According to r²SCAN, Zn4Se3Te [P3m1] has an electron effective mass m* of 0.13 m₀.
According to PBE+D3(BJ), orthorhombic SiSe2 [Ibam, No. 72] (-1.2% uniaxial strain parallel to [001]) has an electron effective mass m* of 0.57 m₀.
According to GGA-PBE, a 2D slab of CdSnBr6 has an electron effective mass m* of 1.46 m₀.
At the GGA-PBE level, orthorhombic Ba3ZrTi2O9 [Cmmm, No. 65] (+0.8% uniaxial strain parallel to [100]) (remark: doubtful: the result may have an error that comes from the set-up or the analysis) shows an electron effective mass m* of 0.65 m₀.
At the GGA-PBEsol level, orthorhombic ordered Ge0.5Si0.5O2 [Pmn21, No. 31] (strained +4.5% in shear between [001] and [100]) shows an electron effective mass m* of 0.37 m₀.
At the GGA-PBEsol level, trigonal ordered Cd0.5Zn0.5Te [P3m1, No. 156] (+1% equibiaxial strain in (0001)) shows an electron effective mass m* of 0.06 m₀.
According to r²SCAN, a 2D slab of ZrPtS2Se2 (+3% uniaxial strain along the shortest lattice vector) has an electron effective mass m* of 0.41 m₀.
According to PBE+D3(BJ), monoclinic ordered Sn0.5Ge2Si0.5N4 [Pm, No. 6] (under uniaxial strain of -2.4% in the [100] direction, other dimensions fixed) has an electron effective mass m* of 0.28 m₀.
According to DFT-LDA, a sheet of Ge2SeTe (+1.5% biaxial strain in its plane) (remark: doubtful) has an electron effective mass m* of 0.19 m₀.
According to r²SCAN, orthorhombic ordered GaP0.5As0.5 [Pmn21, No. 31] (+1% equibiaxial strain in (001)) (remark: doubtful) has an electron effective mass m* of 0.09 m₀.
At the PBE+D3(BJ) level, monoclinic MoSeS [C2/m, No. 12] (+2% equibiaxial strain in (100)) (remark: doubtful) shows an electron effective mass m* of 0.69 m₀.
At the LDA+U level, triclinic LiBiV4O12 [P-1, No. 2] (external pressure of 7.5 GPa) (remark: doubtful) shows an electron effective mass m* of 1.32 m₀.
At the optB88-vdW level, monoclinic Hf3SiO8 [C2/m, No. 12] shows an electron effective mass m* of 0.71 m₀.
At the TPSS level, monoclinic ordered Ga0.25Al0.75N [Cc, No. 9] (remark: doubtful) shows an electron effective mass m* of 0.37 m₀.
Experimentally, unstrained BaTiO3 (phase not stated) has an electron mass of 10 m_e (smallest effective mass, slightly oxygen-deficient). According to PBE+U, cubic BaTiO3 (+4.5% uniaxial strain parallel to [001]) has an electron effective mass m* of 0.69 m₀.
At the GGA-PBE level, LiNbO3-type LiTaO3 (remark: doubtful) shows an electron effective mass m* of 0.97 m₀.
According to r²SCAN, trigonal ZrSn2SiO8 [P3m1, No. 156] (lattice parameters set to TiSn2SiO8 values) has an electron effective mass m* of 0.74 m₀.
According to GGA-PBEsol, cubic Cs2PdF6 [Fm-3m, No. 225] has an electron effective mass m* of 3.11 m₀.
According to RPBE, monoclinic ScInO3 [C2/m, No. 12] (lattice parameters set to ScGaO3 values) has an electron effective mass m* of 0.41 m₀.
At the GGA-PBEsol level, LiPSe2 [Cc] (+1.6% biaxial strain in the (100) plane) shows an electron effective mass m* of 0.38 m₀.
According to GGA-PBEsol, Li2Sn2O5 [Ccc2] has an electron effective mass m* of 0.41 m₀.
At the DFT-LDA level, orthorhombic BaSrSnZrO6 [Pmmm, No. 47] shows an electron effective mass m* of 0.41 m₀.
At the PW91 level, tetragonal KScTi2O6 [I-42m, No. 121] shows an electron effective mass m* of 1.29 m₀.
At the GGA-PBEsol level, monoclinic InSc3O6 [Cm, No. 8] (+2.4% equibiaxial strain in (010)) shows an electron effective mass m* of 0.58 m₀.